Simulation summary

Co<sub>2</sub>Al<sub>3</sub>Si in Fd-3m, cubic, Pd substitutional on Co (Pd<sub>Co</sub>), 1 out of 8 by DFT-r2SCAN -> a-axis length 10.71 Å, average distance from the dopant site to its 12 nearest neighbors 2.616 Å, lattice volume change on a per-atom basis 2.563 %
Fe5Al8 in I-43m, Os substituting for Fe (13-fold site), 1 in 10 by DFT-PBEsol -> DOS within ~0.4 eV of E<sub>F</sub> 0.541 states/eV per atom, spin polarisation near the Fermi level -47.54 %, max. atomic spin moment m<sub>s</sub> 2.071 Bohr magnetons
BaSrScTiO6 in F-43m by MACE-MPA-0 (machine-learned potential) (remark: doubtful: the cell and its end members may not have kept one structure) -> energy of mixing ΔE<sub>mix</sub> (reference states: Ba<sub>2</sub>ScTiO<sub>6</sub> and Sr<sub>2</sub>ScTiO<sub>6</sub>, both in space group Fm-3m) 4.357 meV per atom
In2SeS in P63mc, neutral S interstitial, 48-atom cell, from the pure elements by rVV10 -> formation energy E<sub>f</sub> 1.38 eV